Simulation summary

r²SCAN+rVV10 gives Ba$_{2}$S$_{7}$Ta$_{2}$ (C2/m) a m*$_{DOS}$ (electrons) of 1.8 m₀, an effective DOS N$_{c}$ (T = 300 K) of 6.1e+19 cm^-3, an energy offset of the second conduction band from the first of 0.13 eV, an effective mass (holes) of 2.1 m₀, a valence-band density-of-states effective mass of 2.6 m₀ and an effective density of states for holes at room temperature of 1.1e+20 cm^-3.
r²SCAN+rVV10 predicts that Cs$_{2}$F$_{2}$ITl (P4/mmm) has a m*$_{DOS}$ (electrons) of 0.52 m₀, an effective DOS N$_{c}$ (T = 300 K) of 9.4e+18 cm^-3, an energy offset of the second conduction band from the first of 1.77 eV, an effective mass (holes) of 0.46 m₀, a valence-band density-of-states effective mass of 0.44 m₀ and an effective density of states for holes at room temperature of 7.3e+18 cm^-3.
r²SCAN predicts that BO$_{4}$V (I$\bar{4}$) has a m*$_{DOS}$ (electrons) of 5.1 m₀, an effective DOS N$_{c}$ (T = 300 K) of 2.9e+20 cm^-3, an energy offset of the second conduction band from the first of 0.35 eV, an effective mass (holes) of 3.5 m₀, a valence-band density-of-states effective mass of 7.5 m₀ and an effective density of states for holes at room temperature of 5.2e+20 cm^-3.
r²SCAN gives Pm2O3 (C2/m) a m*$_{DOS}$ (electrons) of 1.3 m₀, an effective DOS N$_{c}$ (T = 300 K) of 3.9e+19 cm^-3, an energy offset of the second conduction band from the first of 0.68 eV, an effective mass (holes) of 5.0 m₀, a valence-band density-of-states effective mass of 12 m₀ and an effective density of states for holes at room temperature of 9.9e+20 cm^-3.